{"compound": "InAlN₂(010) surface", "space_group": "Pmc2₁, No. 26", "system": "terminated by InN over Al, from the bulk band edges", "method": "r²SCAN", "EA [eV]": 3.71}